Simulation summary

RbKAgP in P21/m
functional: LDA
volume: 27.3 Å³ per atom

Cu2Ni in I4/mmm
functional: r2SCAN
volume: 11.0 Å³ per atom

Sn2ZrS4Se2 in P3m1, at 4 GPa
functional: HSE06+D3(BJ)
volume: 20.7 Å³ per atom

ordered Sn0.3Ge0.7 in R3m
functional: r2SCAN
volume: 26.5 Å³ per atom

Mo2Ge in P4/nmm
functional: vdW-DF2
volume: 17.1 Å³ per atom

PbGeTe4 in I422
functional: HSE06
volume: 30.8 Å³ per atom

ZnCaSi in P4/nmm
functional: PBEsol
volume: 19.8 Å³ per atom

Cd2HgBeS4 in Pmm2
functional: r2SCAN+SOC
volume: 22.2 Å³ per atom

ZrSrAs2O8 in C2/m
functional: BEEF-vdW
volume: 15.8 Å³ per atom

BaMg2AgAu in I4mm
functional: HISS+SOC
volume: 26.4 Å³ per atom

TiNbCr4 in F-43m
functional: r2SCAN
volume: 13.5 Å³ per atom

Ca5SrS6 in C2/m
functional: HSE12+SOC
volume: 23.8 Å³ per atom